Within r2SCAN+rVV10, C26H28Cl2CuN4O8 [P-1] is found to have a magnetic moment at the Cu site of 0.62 Bohr magnetons and a magnetic moment at the Cl site of 0.08 Bohr magnetons.

Within DFT-r2SCAN, Fe2CoPt4Cu [P4mm] is found to have a magnetic moment at the Co site of 2.22 Bohr magnetons.

Within r2SCAN+U, Cu3CoCl2F6 [C2/m] is found to have a magnetic moment at the Co site of -2.64 Bohr magnetons and a magnetic moment at the Cl site of 0.12 Bohr magnetons.

Within DFT-r2SCAN, Nb4VSn2 [R-3m] is found to have a magnetic moment at the V site of 1.61 Bohr magnetons.

Within r2SCAN+U, Rb2MoF7 [Pmn2_1] is found to have a magnetic moment at the Mo site of 0.57 Bohr magnetons.

FeCoRh [I4mm] was studied in DFT-r2SCAN, where its magnetic moment at the Fe site equals 3.17 Bohr magnetons, its magnetic moment at the Co site equals 2.09 Bohr magnetons and its magnetic moment at the Rh site equals 0.96 Bohr magnetons.

Within r2SCAN+rVV10, LaAmCl6 [P-6] is found to have a magnetic moment at the Am site of 5.83 Bohr magnetons.

Pb2Cu2Cl7 [C2/m] was studied in r2SCAN+rVV10, where its magnetic moment at the Cu site equals 0.36 Bohr magnetons.